Calculated properties

At the r2SCAN with HSE06 band edges level, Ta_In in rhombohedral IGZO (ZnInGaO4) (R3m) (best-case growth conditions for incorporation, μ_Ta = -3.48 eV and μ_In = -0.02 eV with the elemental standard states as zero) (remark: not checked against measurements) shows an energy of formation for net charge +2 with the electron chemical potential at the VBM of -4.52 eV and a formation energy ΔEf with the Fermi level at the center of the bandgap of -1.49 eV. At the DFT-HSE06 level, Ti_i in ferroelectric orthorhombic hafnium dioxide (lowest-energy structure on the migration pathway) (remark: not checked against measurements) shows a lowest principal value of the force dipole tensor at defect charge q = +4, Fermi level at the top of the valence band (positive when it dilates the crystal) of 18.6 eV, an elastic dipole P_mid (intermediate eigenvalue, positive for outward expansion of the crystal), charge +4, EF = VBM of 29.4 eV and a maximum principal elastic dipole, charge +4, EF − E_VBM = 0 (positive for expansion) of 52.2 eV. At the r2SCAN+rVV10 level, the etch step (*O)2SiF2 + HF(g) + HF(g) → (*O)SiF3 + *OH + HF(g) (HF breaking the Si-O back bond, with a second HF as the proton's relay) on amorphous SiO2 slab carrying 4.1 F atoms per nm² of surface (reacting Si: initial d(Si-F) = 1.56, 1.58 Å, d(Si-O) = 1.60, 1.61 Å, 1.61 Å bond broken, 1.45 nm² supercell) (remark: not checked against measurements; a lower adsorbed state, with the proton already passed, may exist; one patch of a glass that a learned potential made; one site of one small amorphous model; the surface is metastable, as it has a lower form) shows a co-adsorption energy of the two reactant molecules (negative if bound) of -0.88 eV.